Simulation summary

The (001) surface of ThTe2I2 [C2/m] (ending in Te over 2 I) was studied in r2SCAN+rVV10, where its surface energy γ equals 0.1 J m⁻².
Within r²SCAN, a (10-10)-oriented surface of Ca2Zn6Ga [P-3m1] (top layer Zn, then Ca) is found to have a tensile surface stress τ averaged over in-plane directions of -0.7 N/m.